Computed values

1. clean (0001) surface of ruthenium in comparison with amorphous SiO$_2$ bearing 4.1 OH per square nanometer, initial uptake of tetrakis(dimethylamido)titanium after the inhibitor aniline (100 Pa; a full layer wherever it stays), precursor at 10 Pa: transition-state theory on rev-vdW-DF2//r²SCAN+rVV10 (no better than guessing on published processes) (remark: this method missed its lab check on sticking probabilities; first steps on ideal surfaces, not a film's selectivity; one patch of a glass that a learned potential made; the slab has a lower form; this approach missed its lab check on selectivity; uptake on Ru(0001) may be too high; uptake on SiO2 may be too high) log10(R_Ru(0001)/R_SiO$_2$) for uptake at 150 °C -7.1, log10(R_Ru(0001)/R_SiO$_2$) for uptake at 250 °C -7.4, log10(R_Ru(0001)/R_SiO$_2$) for uptake at 350 °C -6.4